| crystal | system | functional | remark | result |
|---|---|---|---|---|
| a-AlN | reaction Al-N + CH3OH → Al-OCH3 + H-N of one molecule with one Al-N bond, at one 1.9 Å bond picked for a low transition state, with the attacked Al bonded to 4 N, and the leaving N to 5 Al at angles of 85°, 96°, 104° and 133° to the bond, at the transition state | r2SCAN+rVV10 | a learned potential made the glass; other bonds change too; the attacked bond doesn't fully break | Al(attacked)–N(leaving) distance 2.03 Å; Al–O distance (attacked atom to the molecule's O) 2.42 Å; distance between the O of the molecule and the transferred H 1.14 Å; distance between the leaving-group nitrogen and the transferring hydrogen 1.34 Å |
| a-Al3O3N | reaction Al-N + H2 → Al-H + H-N of one molecule with one Al-N bond, at one 1.97 Å bond picked as typical, with the attacked Al bonded to 3 O and 2 N, and the leaving N to 4 Al at angles of 88°, 98° and 124° to the bond, with the molecule beside it, before it reacts | r2SCAN+rVV10 | a learned potential made the glass; other bonds change too | Al(attacked)–N(leaving) distance 1.97 Å; distance from the molecule-derived attacking H to the attacked Al site 2.63 Å; d(H_attacking–H_transferred) 0.75 Å; distance between the leaving-group nitrogen and the transferring hydrogen 2.58 Å |